Calculated properties

lanthanum oxysulphate(001) slab in C2/c, top layer La, then O, from the bulk band edges | DFT-r2SCAN | VBM depth below vacuum 5.26 eV
C20H26O16Zn2(001) slab in P-1, top layer 2 H, then O, from the bulk band edges | DFT-HSE06 | VBM depth below vacuum 6.52 eV
Mg2TeS in I-42d, (110) surface, ending in Mg over TeS, from the bulk band edges | r2SCAN+rVV10 | VBM depth below vacuum 6.13 eV
Ni2Te3O8 in C2/c, (100) surface, ending in half a plane of O over half a plane of Te, half a plane of O and O, from the bulk band edges | r2SCAN+U | VBM depth below vacuum 5.80 eV
ZnCu2SiTe2S2(110) slab in C2, top layer half a plane of Zn, then Te, from the bulk band edges | DFT-r2SCAN | VBM depth below vacuum 4.50 eV
As2Se3 in C2/m, (001) surface, ending in As over Se, from the bulk band edges | r2SCAN+rVV10 | VBM depth below vacuum 4.92 eV
Sn2OF5 in C2/m, (001) surface, ending in half a plane of Sn over F, from the bulk band edges | DFT-HSE06 | VBM depth below vacuum 7.50 eV
SrP7(10-2) slab in P21/c, top layer Sr, then P, from the bulk band edges | DFT-r2SCAN | VBM depth below vacuum 4.06 eV
Na2MnGeO4 in Pc, (011) surface, ending in half a plane of Na over Na and O, from the bulk band edges | r2SCAN+U | VBM depth below vacuum 4.14 eV
Ti3PbO7(101) slab in P21/m, top layer O, then Ti, from the bulk band edges | DFT-HSE06 | VBM depth below vacuum 6.81 eV
SrBa3O4(130) slab in Cmmm, top layer half a plane of Ba, then O, from the bulk band edges | DFT-r2SCAN | VBM depth below vacuum 2.56 eV
CuLa3O6(001) slab in P2/m, top layer half a plane of LaO2, then La, from the bulk band edges | DFT-r2SCAN | VBM depth below vacuum 5.28 eV
CuSnIrS4 in Imma, (103) surface, ending in Cu over 2 S, from the bulk band edges | DFT-HSE06 | VBM depth below vacuum 6.00 eV
CdAg2GeTe3Se(010) slab in Cm, top layer CdGeTeSe, then AgTe, from the bulk band edges | DFT-HSE06 | VBM depth below vacuum 5.32 eV
Ba2HgS3 in Pnma, (100) surface, ending in Ba over S, from the bulk band edges | DFT-HSE06 | VBM depth below vacuum 5.10 eV
strontium hafnium oxide(010) slab in Cmcm, top layer Sr2O2, then O, from the bulk band edges | DFT-r2SCAN | VBM depth below vacuum 4.42 eV
WPdSrO6(11-22) slab in P312, top layer O, then 2 O, from the bulk band edges | DFT-HSE06 | VBM depth below vacuum 7.70 eV
CrVO4-type TiPO4 in Cmcm, (110) surface, ending in P over O, from the bulk band edges | r2SCAN+U | VBM depth below vacuum 6.16 eV
AlLa3O6(010) slab in Cmc21, top layer 2 O, then O, from the bulk band edges | DFT-HSE06 | VBM depth below vacuum 6.35 eV
delta′-strontium metasilicate(100) slab, top layer O, then O and Si, from the bulk band edges | DFT-HSE06 | VBM depth below vacuum 8.07 eV
Ba2HfTe2S2 in I4/mmm, (210) surface, ending in Ba2HfTe2S2 over Ba2HfTe2S2, from the bulk band edges | DFT-HSE06 | VBM depth below vacuum 4.96 eV
ZnAg2SiS4(010) slab in Pc, top layer S, then AgZnS, from the bulk band edges | DFT-r2SCAN | VBM depth below vacuum 6.18 eV
BeCdSi2As4 in I-4, (100) surface, ending in 2 As over BeCdSi2, from the bulk band edges | DFT-r2SCAN | VBM depth below vacuum 5.17 eV
CsYP2O7 in P21/c, (001) surface, ending in O over O and Cs, from the bulk band edges | DFT-HSE06 | VBM depth below vacuum 8.18 eV
Hg4MgS5(10-10) slab in P3m1, top layer Hg5S5, then Mg2Hg3S5, from the bulk band edges | r2SCAN+rVV10 | VBM depth below vacuum 5.87 eV
Ba4InIrO8 in Cmmm, (041) surface, ending in BaO over In and 2 O, from the bulk band edges | DFT-HSE06 | VBM depth below vacuum 3.94 eV
GaYSr2Te5(010) slab in Cmc21, top layer YTe, then Te, from the bulk band edges | DFT-HSE06 | VBM depth below vacuum 5.38 eV
gadolinium scandium oxide(10-11) slab in P63/mmc, top layer half a plane of Gd, then 2 O, from the bulk band edges | DFT-r2SCAN | VBM depth below vacuum 4.76 eV
CaFe2O4-type strontium indium oxide(100) slab, top layer Sr, then O, from the bulk band edges | DFT-HSE06 | VBM depth below vacuum 5.30 eV
CdSiN2(110) slab in Pna21, top layer CdN, then Cd, from the bulk band edges | DFT-r2SCAN | VBM depth below vacuum 5.02 eV
V2Ti3O9(100) slab in C2/c, top layer O, then Ti, from the bulk band edges | r2SCAN+U | VBM depth below vacuum 5.88 eV
orthorhombic perovskite lanthanum indium oxide(001) slab, top layer 2 O, then O, from the bulk band edges | DFT-r2SCAN | VBM depth below vacuum 5.80 eV